DFT results

compound & symmetry & theory & remark & formation energy per atom [eV/atom] & observed \\
\hline
21R-SiC & - & r2SCAN+rVV10 & doubtful: it includes the strain energy of another functional's geometry & -0.36 & SiC (phase not stated): formation enthalpy -65.3 kJ/mol (298 K, marked uncertain) \\
In$_2$AlN$_3$ & No. 36 & PET-OMat-S+D3(BJ) (machine-learned potential) & - & -0.54 & - \\